The reaction RuCpEt(CO)2 → Ru(C5H5)Et(CO)* + CO (RuCpEt(CO)2 = dicarbonyl(cyclopentadienyl)(ethyl)ruthenium) on amorphous Ta<sub>2</sub>O<sub>5</sub> with 4.7×10¹⁴ OH/cm² (1.27 nm² of surface per supercell) was studied in r2SCAN+rVV10 (remark: this method missed its lab check on barriers; one patch of a glass that a learned potential made; the saddle may be that of another motion; the slab has a lower form), where its surface reaction barrier starting from the adsorbed state equals 2.16 eV and its apparent activation energy relative to the separated reactants equals 1.01 eV.
Within PBEsol on rescaled r2SCAN geometries (VASP), Se on Si's site at the stacking fault (4,1) on (0001) in SiC [P63mc] (4H polytype, Zhdanov numbers counted towards the Si face, charge 0) (remark: not checked against measurements; a lower structure may be missing) is found to have a stacking-fault segregation energy (site closest to the fault plane, bulk k-site reference, negative if favorable) of 0.141 eV and a segregation energy E<sub>seg</sub> from the bulk cubic (k) site to the most favourable site near the fault (negative for binding) of 0.001 eV.
Within harmonic transition-state theory on optB88-vdW//rev-vdW-DF2, Al(C<sub>2</sub>H<sub>5</sub>)F<sub>2</sub>* decomposition to AlF<sub>2</sub>* + C<sub>2</sub>H<sub>5</sub>* on an Al-terminated γ-TiAl(110) slab (remark: the same calculation in rev-vdW-DF2 missed its lab check on barriers; no saddle was found on the path) is found to have a log10 of the forward rate constant in s⁻¹ at 200 °C of 7.4, a log10 of the forward rate constant in s⁻¹ at 300 °C of 8.6, a log10 of the forward rate constant in s⁻¹ at 400 °C of 9.4, a log10(k<sub>rev</sub>/s⁻¹) at 300 °C, per site at unit coverages of 12.6 and a log10 γ at 300 °C, γ = reaction probability per gas-surface collision of 0.0.
Within DD-RSH-CAM, B on Ce's site in ceria (CeO2) [Fm-3m] is found to have a nearest-neighbour B–O distance, charge state +3 of 1.44 Å, a B off-site displacement, q = +3 of 1.05 Å, a nearest-neighbour B–O distance, charge state -1 of 1.36 Å and a B off-site displacement, q = -1 of 1.47 Å.